Calculated properties

Calculations on URb2Cs3S6 [#12] with r2SCAN+rVV10 yield a n(Cs 5p) per atom summed over filled states of 6.0, a mean energy of the filled cesium 5p states measured from the Fermi level of -7.95 eV, a n(Rb 4p) per atom summed over filled states of 6.0, a mean energy of the filled rubidium 4p states measured from the Fermi level of -9.93 eV, a n(U 6d) per atom summed over filled states of 2.9 and a n(U 5f) per atom summed over filled states of 2.8.
With r2SCAN+rVV10 shifted to the HSE06 gap, we obtain for C14H12CdN4OS2 [#15] a static index of refraction (electronic only) of 1.85, a high-frequency dielectric constant of 3.43, a RI at 589 nm of 1.91, a long-wavelength Δn of 0.276, a birefringence at 589 nm of 0.314 and a V-number of 21.
With r2SCAN + SOC, we obtain for Al2Ba3P4 [#62] a SOC-induced valence-band spin splitting of 0.00 meV, a k-linear spin-splitting coefficient of the valence band of 0.00 eV Å, a spin splitting Δ_CB of 0.00 meV and a coefficient α of the linear-in-k spin splitting in the conduction band of 0.00 eV Å.
Calculations on CuRhSc3 [#63] with DFT (r2SCAN) yield an average QTAIM atomic volume of Sc of 13.8 Å3, an average QTAIM atomic volume of Rh of 29.4 Å3 and an average QTAIM atomic volume of Cu of 22.6 Å3.
Calculations on SnPt6La2 [#12] with DFT (r2SCAN) yield a L* (CIELAB colour) of 78, a redness (a*) of 2, a b* of 4 and a chroma C* of 5.
With r2SCAN shifted to the HSE06 gap, we obtain for OsMg2EuH8 [#164] a calculated energy difference ΔE (absorption onset minus band gap) of 0.37 eV, a direct absorption edge (α = 10 μm⁻¹) of 3.00 eV, an α_direct at λ = 589 nm of 0.00 per μm and an ideal solar cell efficiency η (thickness L = 0.5 μm, direct absorption) of 10.6 %.
Calculations on Y4ZnTe [Pnma] with DFT (r2SCAN) yield a net magnetization of 0.03 μB/atom.
Calculations on Cu2Sr3O4F2 [#139] with DFT (r2SCAN) yield a volume of 13.8 A^3/atom.